## TbNi2Al3 (space group P6/mmm)
phonons alone in r2SCAN, at 300 K results
electron MFP at 300 K from r²SCAN: 14.4 nm

## rhombohedral hafnium zirconium carbide (HfZrC2) (space group R-3m)
phonons alone in r2SCAN, at 300 K results
electron MFP at 300 K from r²SCAN: 22.0 nm

## hexagonal scandium vanadium boride (ScVB4) (space group P6/mmm)
phonons alone in r2SCAN, at 300 K results
electron MFP at 300 K from r²SCAN: 18.0 nm

## orthorhombic hafnium titanium boride (HfTiB4) (space group Immm)
phonons alone in r2SCAN, at 300 K results
electron MFP at 300 K from r²SCAN: 39.3 nm

## tetragonal Ac2Ag3Al5 intermetallic (space group P4mm)
phonons alone in r2SCAN, at 300 K results
electron MFP at 300 K from r²SCAN: 7.2 nm

## cubic Sc2NiCu intermetallic (space group Fm-3m)
phonons alone in r2SCAN, at 300 K results
electron MFP at 300 K from r²SCAN: 5.3 nm

## orthorhombic LiTb2Ni6Al7Si2 (space group Cmmm)
phonons alone in r2SCAN, at 300 K results
electron MFP at 300 K from r²SCAN: 13.5 nm

## tetragonal scandium hafnium nitride (ScHfN2) (space group I4_1/amd)
phonons alone in r2SCAN, at 300 K results
electron MFP at 300 K from r²SCAN: 9.7 nm

## hexagonal scandium hafnium indium nitride (ScHfInN) (space group P-6m2)
phonons alone in r2SCAN, at 300 K results
electron MFP at 300 K from r²SCAN: 16.5 nm

## cubic lithium copper antimonide (LiCuSb) (space group F-43m)
phonons alone in r2SCAN, at 300 K results
electron MFP at 300 K from r²SCAN: 13.3 nm

## Zr2Be2C3 (space group R-3m)
phonons alone in r2SCAN, at 300 K results
electron MFP at 300 K from r²SCAN: 21.0 nm

## ZrPdPt2 (space group Cmcm)
phonons alone in r2SCAN, at 300 K results
electron MFP at 300 K from r²SCAN: 39.0 nm

## orthorhombic Hf6MoZn5 intermetallic (space group Cmmm)
phonons alone in r2SCAN, at 300 K results
electron MFP at 300 K from r²SCAN: 3.7 nm

## cubic platinum silicide (PtSi2) (space group Fm-3m)
phonons alone in r2SCAN, at 300 K results
electron MFP at 300 K from r²SCAN: 9.1 nm

## hexagonal Ti3BeB4C (space group P-6m2)
phonons alone in r2SCAN, at 300 K results
electron MFP at 300 K from r²SCAN: 29.6 nm

## trigonal RuRh3Be16Al4 intermetallic (space group P3m1)
phonons alone in r2SCAN, at 300 K results
electron MFP at 300 K from r²SCAN: 19.8 nm

## TiV2AlC2 (space group P63/mmc)
phonons alone in r2SCAN, at 300 K results
electron MFP at 300 K from r²SCAN: 10.9 nm

## HoAlB4 (space group Cmmm)
phonons alone in r2SCAN, at 300 K results
electron MFP at 300 K from r²SCAN: 24.1 nm

## cubic TiVTc2 intermetallic (space group Fm-3m)
phonons alone in r2SCAN, at 300 K results
electron MFP at 300 K from r²SCAN: 8.8 nm

## tetragonal Sc2PS (space group P4/mmm)
phonons alone in r2SCAN, at 300 K results
electron MFP at 300 K from r²SCAN: 9.0 nm

## LiHfCdB3 (space group P-3m1)
phonons alone in r2SCAN, at 300 K results
electron MFP at 300 K from r²SCAN: 11.4 nm

## rhombohedral samarium bismuth telluride (Sm2BiTe) (space group R-3m)
phonons alone in r2SCAN, at 300 K results
electron MFP at 300 K from r²SCAN: 7.1 nm

## rhombohedral sodium tantalum tungsten oxide (Na2TaWO6) (space group R32)
phonons alone in r2SCAN, at 300 K results
electron MFP at 300 K from r²SCAN: 11.0 nm

## tetragonal ScCuAl4 intermetallic (space group I4/mmm)
phonons alone in r2SCAN, at 300 K results
electron MFP at 300 K from r²SCAN: 17.6 nm

## hexagonal lanthanum iridium silicide (La2IrSi3) (space group P6/mmm)
phonons alone in r2SCAN, at 300 K results
electron MFP at 300 K from r²SCAN: 10.0 nm

## orthorhombic strontium calcium aluminum germanide (SrCa2Al2Ge2) (space group Immm)
phonons alone in r2SCAN, at 300 K results
electron MFP at 300 K from r²SCAN: 9.1 nm

## tetragonal PdPtHg2 intermetallic (space group I4/mmm)
phonons alone in r2SCAN, at 300 K results
electron MFP at 300 K from r²SCAN: 30.5 nm

## cubic calcium magnesium oxide (Ca3MgO) (space group Pm-3m)
phonons alone in r2SCAN, at 300 K results
electron MFP at 300 K from r²SCAN: 11.2 nm

## Li4Mg2AlSi (space group P-4m2)
phonons alone in r2SCAN, at 300 K results
electron MFP at 300 K from r²SCAN: 19.0 nm

## orthorhombic hafnium oxide (Hf2O) (space group Pnnm)
phonons alone in r2SCAN, at 300 K results
electron MFP at 300 K from r²SCAN: 10.5 nm

## tetragonal zirconium niobium carbide (ZrNbC2) (space group P4/nmm)
phonons alone in r2SCAN, at 300 K results
electron MFP at 300 K from r²SCAN: 2.9 nm

## hexagonal CuBe3Al2 intermetallic (space group P6_3/mmc)
phonons alone in r2SCAN, at 300 K results
electron MFP at 300 K from r²SCAN: 12.8 nm